trigonal MgCl2(0001)/tetragonal AlInP2(100) [zincblende (110)] interface | r2SCAN+rVV10 | interface separation energy: 0.163 J/m2 | minimum distance across the interface d_min: 3.44 angstrom | interface dipole (ID): -0.122 eV